PBEsol gives iron cobalt nickel boride (Fe2CoNi3B6) (No. 38) (biaxial ε_∥ = -1.5%, (010) plane) a net spin moment of 0.2 μ_B/atom.